{"formula": "U2Sn2S7", "sg": "Imm2", "xc": "DFT-r2SCAN", "magnetic moment per atom [μB per atom]": 0.0}
{"formula": "Hf3MnCo8", "sg": "R3m", "xc": "DFT-r2SCAN", "magnetic moment per atom [μB per atom]": 1.1}
{"formula": "CeNiRhSi2", "sg": "P4/nmm", "xc": "DFT-r2SCAN", "magnetic moment per atom [μB per atom]": 0.0}
{"formula": "LiCaGdSe3", "sg": "C2/m", "xc": "DFT-r2SCAN", "magnetic moment per atom [μB per atom]": 0.0}